{"compound": "an O vacancy near the interface of monoclinic HfO2(001) on amorphous SiO2", "system": "0.5 Å into the monoclinic HfO2 from interface 2", "method": "HISS", "remark": "one site in one model; the same calculation in HSE06 missed its lab check", "0/-1 transition energy with respect to the valence-band top of monoclinic HfO₂ [eV]": 5.88, "-1/-2 transition energy with respect to the valence-band top of monoclinic HfO₂ [eV]": 6.49}